1. ordered Sn₀.₅Ge₀.₅ in P6₃mc, #186: PET-OMat-S (machine-learned potential) atomic volume 30.1 Å3/atom